First-principles data

BaTeS3 (space group Pnma), substitutional cesium on the barium site (Cs(Ba)), substitution level 1/8 by MACE-MPA-0 (machine-learned potential) => substitutional energy 2.4 eV
fcc Ir (space group Fm-3m), Ge substituting for Ir, 1 in 27 by r2SCAN+SOC => density of states within about 0.4 eV of the Fermi energy 0.891 states/eV per atom
tetragonal cesium superoxide (001) surface, slab thickness = 14.3 Å by r2SCAN => ⟨dNN⟩ 1.867 Å, film thickness t from the outermost nuclear positions 12.11 Å, minimum nearest-neighbour distance 1.344 Å
Ge3C2 (110) surface (space group Imm2), slab thickness = 11.4 Å by PBEsol => surface energy 1.7 J m-2
Pd4Cu3Sn2 (space group C2/m) by r2SCAN => formation energy from the elements -0.3 eV/atom
Mg3AgZn8 (space group P3m1), neutral vacant zinc site (Va(Zn)) (site 2 of 4), vs. pure elements, 36 atoms/cell by HSE06 (remark: doubtful: it includes the strain energy of another functional's geometry) => formation energy 0.4 eV
AcCN2F (space group P21/m), neutral C interstitial, 40-atom cell by r2SCAN+rVV10 (remark: doubtful) => calculated maximum bandgap in the neighbourhood of the Fermi energy 1.946 eV
Ir3Pt (space group P4/mmm) by r2SCAN => density of states within about 0.4 eV of the Fermi energy 1.017 states/eV per atom
BSe (boron monoselenide), neutral vacant selenium site (Va(Se)) in a sheet, 36 atoms per supercell by PBEsol => electron affinity χ 4.0 eV
Zr2Nb3Fe (space group R-3m), substitutional cobalt on the iron site (Co(Fe)), substitution level 1/4 by vdW-DF-C09 => density of states within about 0.4 eV of the Fermi energy 0.967 states/eV per atom
TlSnCl3 (thallium tin trichloride) (space group R3c), substitutional indium on the tin site (In(Sn)), substitution level 1/6 by r2SCAN0 (remark: doubtful) => total spin magnetic moment of the cell 1 μ_B, maximum local spin moment 0.379 μ_B
Sr3SeTe2 (001) surface (space group Immm), slab thickness = 6.9 Å by mBEEF => electron affinity χ 2.7 eV
Au3Cu2 (space group C2/m), (001) surface, 4.5 Å film by optB88-vdW (remark: doubtful: it includes the strain energy of another functional's geometry) => surface energy 1.3 J m-2; vs expt.: Cu0.4Au0.6 (alloy): mean surface energy 0.91 J/m² (1123 K)
Ta2NbVN4 (space group P-6m2) by SevenNet-0 (machine-learned potential) => formation energy from the elements -0.9 eV/atom
Y2ZnGeN4 (space group Pm), substitutional sulfur on the nitrogen site (S(N)) (next to 2 Ge), substitution level 1/16 by SevenNet-l3i5+D3(BJ) (machine-learned potential) => substitutional energy -2.3 eV
Mg5In6Al (001) surface (space group Immm), slab thickness = 20.4 Å by r2SCAN+rVV10 => WF 4.0 eV
TaNbMoMn (space group F-43m), neutral antisite manganese on the molybdenum sublattice (Mn(Mo)), vs. pure elements, 32 atoms/cell by WC (remark: doubtful: it includes the strain energy of another functional's geometry) => formation energy 0.0 eV
Sn3GeS4Se4 (space group P222) by r2SCAN50 (remark: doubtful: it includes the strain energy of another functional's geometry) => mixing enthalpy with respect to Pccm SnSSe and Pccm GeSSe 9.343 meV per atom
Cu2GaAlTe4 (space group I-42m), neutral vacant tellurium site (Va(Te)), vs. pure elements, 32 atoms/cell by PBEsol (remark: doubtful) => formation energy 2.7 eV
ordered Sn0.5Ge0.5Se2 (space group P-42c), neutral vacant selenium site (Va(Se)), 24 atoms per supercell by LDA => calculated maximum bandgap in the neighbourhood of the Fermi energy 0.479 eV, calculated energy gap between occupied and unoccupied states 0.479 eV
Mg4Pd3In (space group P4/mmm), Al substituting for Mg, 1 in 16 by r2SCAN => density of states within about 0.4 eV of the Fermi energy 0.321 states/eV per atom
Zr2Fe3Si (space group P63/mmc), substitutional hafnium on the zirconium site (Hf(Zr)), 25% Hf-doped by PBEsol => unit-cell edge length a 4.917 Å, unit-cell edge length c 7.905 Å, average distance from the impurity site to the 16 nearest atoms 2.894 Å, relative change in mean atomic volume -0.460 %
Y4N3 (space group Pm-3m), C substituting for N, 1 in 24 by r2SCAN => density of states within about 0.4 eV of the Fermi energy 0.330 states/eV per atom
AuCu4Sn3 (space group Pmm2), substitutional platinum on the gold site (Pt(Au)), substitution level 1/4 by r2SCAN+SOC => density of states within about 0.4 eV of the Fermi energy 0.396 states/eV per atom